Calculated properties

- bare silicon (100) with p(2×2) dimer buckling, one impact of a neutral 35 eV Ar atom, perpendicular incidence, impact site 0.1 Å from the centre of the largest hollow among the top atoms, path missing Si (1.4 Å below the top) by 2.00 Å and Si (2.7 Å below the top) by 0.10 Å, slab temperature 0 K, at the time of peak projectile force: r2SCAN+rVV10 on r2SCAN geometries (remark: not checked against measurements; one trajectory, not a mean) P.E. w.r.t. the resting slab and a non-interacting projectile 17.71 eV